Task: estimate the r²SCAN ΔSCF on r²SCAN+rVV10 geometries result for a surface Rh atom (bonded to 9 Rh, and to C of the adsorbate; 0.1 Å above the adsorbate-free surface's top heavy atom) beside intact adsorbed CF3 on clean Rh(111) (adsorbed at an areal density of 1.01/nm²) (remark: its lab check passed, but had no case like this).
Answer: Rh 3d5/2 core-level binding energy (CLBE, Fermi-level reference, aligned to one measured peak) 307.28 eV, EB(Rh 3d5/2) − EB(substrate Rh 3d5/2) 0.06 eV, initial-state component of the Rh 3d5/2 binding energy shift with respect to the substrate line -0.31 eV and final-state contribution to the Rh 3d5/2 core-level shift relative to the substrate peak 0.37 eV